Computed values

DFT (PBEsol) predicts that Zn$_8$Si$_{18}$O$_{41}$(BO$_3$)$_2$ (space group C2, no. 5) (compare: mixture) has a PBEsol band gap of 3.80 eV.
DFT (PBEsol) gives La2Ge (space group I4/mmm) (compare: elements) a PBEsol band gap of 0.00 eV.